Simulation summary

With r2SCAN meta-GGA, we obtain for In1 N2 Y1 (space group #51) a G-modulus of 50 GPa and an elastic modulus of 134 GPa.
With r²SCAN+U, we obtain for In1 Ni2 O6 Sb1 (space group #146) a density of 6.73 g cm⁻³ and a formation energy with respect to competing phases of 3 meV per atom.
Calculations on Ag2CdSnTe2Se2 (space group P1) with HSE06 hybrid DFT yield a computed bandgap of 0.82 eV.
Calculations on the (11-22) surface of Zr10Al3Sb3 (space group P-62m) with r2SCAN meta-GGA yield a surface formation energy of 1.65 J m⁻².
Calculations on Ag1 In1 Mg2 S4 (space group #8) with r²SCAN+rVV10, without spin-orbit coupling, over all directions yield an electron effective mass of 0.24 m_e.
Calculations on Bi1 Hg1 P1 (space group #156) with optB86b-vdW yield a density of 9.26 g cm⁻³, a formation energy with respect to competing phases of 125 meV per atom and a density of states at the Fermi level of 0.28 per eV per atom.
Calculations on Ca2 O8 W3 (space group #8) with AMSET without the carriers' screening of phonons (r²SCAN's bands fitted to HSE06's, with spin-orbit coupling) yield a ratio of POP to total scattering rate for electrons in the pristine crystal at T = 600 K of 91 %, an n-type power factor anisotropy at 600 K (AMSET, best-axis peak over worst-axis value at the same doping) of 33.5, an n-type PF_max at 600 K (AMSET, best axis) of 8.5 μW/(cm K²), an electrical conductivity at an electron concentration of 10¹⁹ cm⁻³ and 600 K (AMSET) of 2 S/cm and an electron drift mobility μ computed using AMSET at a carrier density of 10¹⁹ cm⁻³ and 600 K of 1 cm² V⁻¹ s⁻¹.
With ensemble Monte Carlo (on r²SCAN's valleys corrected by HSE06, with an input set by hand), we obtain for HfSnO4 (space group Pmma) (bands: hse06, direction: fastest, kelvin: 300, field: 300, length: 50, deformation: 0.5) (remark: with an input chosen by hand) an average electron velocity over the first 50 nm at 300 kV/cm of 1.69 10⁷ cm/s and a Monte Carlo electron mobility along the field of 210 cm² V⁻¹ s⁻¹.
Calculations on CdI2-type silicon(IV) sulfide (space group #164) with an optimally tuned hybrid yield a computed bandgap of 2.60 eV.
With PBE0, we obtain for Cs6 F8 Pb1 (space group #148) a high-frequency dielectric constant of 2.32, a lowest zone-center optical phonon frequency of 32 1/cm and a highest Γ-point phonon frequency including LO–TO splitting of 301 1/cm.
With phonons alone in r²SCAN, at 300 K, we obtain for As2 Te1 Y3 (space group #12) an electron MFP at 300 K from r²SCAN of 11.4 nm.
Calculations on the (130) facet of C1 La3 Sb1 (space group #63) with r2SCAN meta-GGA yield a surface formation energy of 0.62 J m⁻².
Calculations on C7 Y4 (space group #14) with Boltzmann equation in r²SCAN yield a r2SCAN BTE coherent share of κ_lat at 300 K of 6.53 % and a mean ratio of phonon line width to phonon frequency at 300 K (DFT-BTE, r2SCAN) of 1.49 %.
With Ziman's formula (on r²SCAN's electron-phonon coupling, with PBEsol's spin-orbit correction), we obtain for Sc3CBi (space group Pm-3m) a temperature coefficient of the phonon-limited resistivity at 300 K (r2SCAN, with any spin-orbit correction) of 0.377 % per K.
Calculations on CuMg2InS4 (space group Pmn21) with r2SCAN meta-GGA yield an ε_∞ (r2SCAN) of 5.34.
Calculations on Sc1 Tc1 (space group #51) with r2SCAN meta-GGA yield a hyperbolic bandwidth of 0.00 eV, a CIE 1976 a,b chroma of 7, a CIELAB L* of 75.3, a color coordinate a* of 6, a yellowness (b*) of 3 and a lowest plasma energy E_p over electric-field directions of 3.23 eV.